TASK gives Mg3BN3 (P4/mmm) (started as P4/mmm) a mean electron mass of 0.36 m_e.
HSE06 predicts that Cu$_3$NbSe$_2$Te$_2$ (No. 35) has a calculated band gap of 1.67 eV.
HISS gives CuNiGe$_3$O$_8$ (No. 8) a net moment of 0.23 μB/atom.
r²SCAN predicts that cubic diamond (C) has a longitudinal speed of sound in a polycrystal of 18.30 km/s, a transverse speed of sound in a polycrystal of 12.46 km/s and an elastic Debye temperature of 2270 K. Measurements on it find a longitudinal speed of sound of 18.2 km/s (cubic), a transverse speed of sound of 12300 m/s (diamond) and a Debye temperature of 2240 K (diamond).